r²SCAN gives CuInTeS (I212121) a r2SCAN-BTE phonon thermal conductivity at 300 K, maximised over all directions of 5.76 W/m·K.

r²SCAN predicts that SrCuAs (P63/mmc) has a r2SCAN-BTE phonon thermal conductivity at 300 K, maximised over all directions of 6.06 W/m·K.

r2SCAN+rVV10 predicts that CsHoTe2 (P63/mmc) has a r2SCAN-BTE phonon thermal conductivity at 300 K, maximised over all directions of 2.28 W/m·K.

r2SCAN+rVV10 predicts that dehydroxylated pyrophyllite (Al2Si4O11) (P-1) has a r2SCAN-BTE phonon thermal conductivity at 300 K, maximised over all directions of 12.13 W/m·K.

r2SCAN+rVV10 predicts that TlTaSe3 (Pnma) has a r2SCAN-BTE phonon thermal conductivity at 300 K, maximised over all directions of 1.75 W/m·K.

r2SCAN+rVV10 predicts that ordered Hg0.25Zn0.75Te (I-42m) (temperature: 300) has a r2SCAN-BTE phonon thermal conductivity at 300 K, maximised over all directions of 2.97 W/m·K, an isotopically pure average lattice thermal conductivity at 300 K (r2SCAN, BTE) of 2.87 W/m·K, a four-phonon scattering fraction for heat-carrying modes at 300 K from the Boltzmann transport equation with r2SCAN of 22.8 %, a κ-weighted median phonon MFP (r2SCAN, BTE, 300 K) of 61.2 nm, a lattice contribution to the thermal conductivity along a at 300 K (Boltzmann transport, r2SCAN functional) of 2.97 W/m·K and a lattice thermal conductivity along the b axis at 300 K (BTE, r2SCAN) of 2.97 W/m·K.

r2SCAN+rVV10 gives indium oxide bromide (Pmmn) a r2SCAN-BTE phonon thermal conductivity at 300 K, maximised over all directions of 6.94 W/m·K.

r2SCAN+rVV10 gives CsLuCdTe3 (Cmcm) a r2SCAN-BTE phonon thermal conductivity at 300 K, maximised over all directions of 1.66 W/m·K.

r2SCAN+rVV10 predicts that chalcopyrite BeGeAs2 has a r2SCAN-BTE phonon thermal conductivity at 300 K, maximised over all directions of 47.68 W/m·K.

r2SCAN+rVV10 gives diphosphorus trisulfide (P21/c) a r2SCAN-BTE phonon thermal conductivity at 300 K, maximised over all directions of 10.18 W/m·K.

r²SCAN gives Sc2UO6 (P42/mnm) a r2SCAN-BTE phonon thermal conductivity at 300 K, maximised over all directions of 8.98 W/m·K.

r²SCAN gives Ca6ThO8 (Fm-3m) a r2SCAN-BTE phonon thermal conductivity at 300 K, maximised over all directions of 4.68 W/m·K.

r²SCAN gives lead-tin yellow type I (Pb2SnO4) (P42/mbc) a r2SCAN-BTE phonon thermal conductivity at 300 K, maximised over all directions of 4.39 W/m·K.

r2SCAN+rVV10 gives PbSnS2 (Pmc21) a r2SCAN-BTE phonon thermal conductivity at 300 K, maximised over all directions of 2.28 W/m·K.

r2SCAN+rVV10 gives Sr2Cu2ThSe5 (C2/m) a r2SCAN-BTE phonon thermal conductivity at 300 K, maximised over all directions of 1.95 W/m·K.

r²SCAN predicts that HgBeSe2 (I-42d) (temperature: 300) has a r2SCAN-BTE phonon thermal conductivity at 300 K, maximised over all directions of 1.60 W/m·K, an isotopically pure average lattice thermal conductivity at 300 K (r2SCAN, BTE) of 1.55 W/m·K, a four-phonon scattering fraction for heat-carrying modes at 300 K from the Boltzmann transport equation with r2SCAN of 26.0 %, a κ-weighted median phonon MFP (r2SCAN, BTE, 300 K) of 70.7 nm, a lattice contribution to the thermal conductivity along a at 300 K (Boltzmann transport, r2SCAN functional) of 1.60 W/m·K and a lattice thermal conductivity along the b axis at 300 K (BTE, r2SCAN) of 1.60 W/m·K.